First-principles data

1. reaction Hf(MeCp)(CH3)* → Hf(CH3)* + (MeCp)* on Hf/N-terminated HfN(100): optB88-vdW//rev-vdW-DF2 (remark: the same calculation in rev-vdW-DF2 missed its lab check; DFT didn't follow the whole path) activation barrier relative to the adsorbed reactant 1.57 eV
2. reaction MoH2Cp2* → MoHCp2* + H* on Si-terminated tetragonal MoSi2(112) precovered with 3.6 N(CH3)2 per nm², 1.65 nm² cell: optB88-vdW//rev-vdW-DF2 (remark: the same calculation in rev-vdW-DF2 missed its lab check on clean surfaces' barriers) activation barrier relative to the adsorbed reactant 0.85 eV
3. surface reaction MoO₂I₂_ads → MoOI₂_ads + O_ads on Mo(321) with 5.4 × 10¹⁴ cm⁻² of preadsorbed Al, 1.11 nm² cell: optB88-vdW//rev-vdW-DF2 (remark: the same calculation in rev-vdW-DF2 missed its lab check on clean surfaces' barriers; it may split as it lands) activation barrier relative to the adsorbed reactant 0.31 eV
4. the reaction Al(C2H5)(acac)* → Al(C2H5)* + acac* on Al-terminated NiAl(100), acac: acetylacetonate: optB88-vdW//rev-vdW-DF2 (remark: the same calculation in rev-vdW-DF2 missed its lab check; the saddle has no imaginary mode on a rigid slab) activation barrier relative to the adsorbed reactant 1.00 eV
5. CO₂(ads) → CO(ads) + O(ads) on the Rh(100) surface: rev-vdW-DF2 (remark: this method missed its lab check) activation barrier relative to the adsorbed reactant 0.27 eV, Ea,app (from the gas-phase reactant) -0.17 eV
6. HCHO* dissociation to CH₂* + O* on O/Ru(0001) with an initial coverage of 11.8 O atoms/nm², 1.02 nm² cell: rev-vdW-DF2 (remark: this method missed its lab check on clean surfaces' barriers; the barrier may be too high, as the path starts above the reactants' lowest state; the layer rearranges into a higher form than its reference, and a lower one may exist) activation barrier relative to the adsorbed reactant 1.31 eV, activation energy of the reverse reaction from the separately adsorbed products 1.27 eV, Ea,app (from the gas-phase reactant) 0.80 eV, ΔEa,app (covered − clean), with gas-phase reference states 1.36 eV
7. reaction CHC* → CH* + C* on Al/Cu-terminated η2-CuAl(001) (axes b < c < a): RPBE//rev-vdW-DF2 (remark: the surface itself rearranges) activation barrier relative to the adsorbed reactant 1.94 eV
8. CH₃OH* dissociation into CH₃* and OH* on Ir(211) with 1.8 preadsorbed CH₂CHCH₂ per nm², 1.09 nm² cell: optB88-vdW//rev-vdW-DF2 (remark: the same calculation in rev-vdW-DF2 missed its lab check on clean surfaces' barriers) activation barrier relative to the adsorbed reactant 1.42 eV, activation energy of the reverse reaction from the separately adsorbed products 2.44 eV, Ea,app (from the gas-phase reactant) 0.63 eV, ΔEa,app (covered − clean), with gas-phase reference states 0.12 eV
9. reaction Al(N(CH3)2)2I* → Al(N(CH3)2)I* + N(CH3)2* on Al-terminated D023-ZrAl3(110): optB88-vdW//rev-vdW-DF2 (remark: the same calculation in rev-vdW-DF2 missed its lab check) activation barrier relative to the adsorbed reactant 0.67 eV, Ea,app (from the gas-phase reactant) -2.44 eV
10. elementary step PH₃* + * → PH₂* + H* on Ni₂Al₃(101̄1) with Al termination: rev-vdW-DF2 (remark: this method missed its lab check) activation barrier relative to the adsorbed reactant 0.34 eV, Ea,app (from the gas-phase reactant) -0.39 eV
11. elementary step Al(C₂H₅)₃Cl* → Al(C₂H₅)₂Cl* + C₂H₅* on RuAl(110) with mixed Al/Ru termination: rev-vdW-DF2 (remark: this method missed its lab check; a bond is so stretched that an adsorbate may be little more than its pieces) activation barrier relative to the adsorbed reactant 0.42 eV
12. the reaction AlI4* → AlI3* + I* on Al/Cu-terminated θ-CuAl2(101): r2SCAN+rVV10//rev-vdW-DF2 (remark: the same calculation in rev-vdW-DF2 missed its lab check) activation barrier relative to the adsorbed reactant 0.14 eV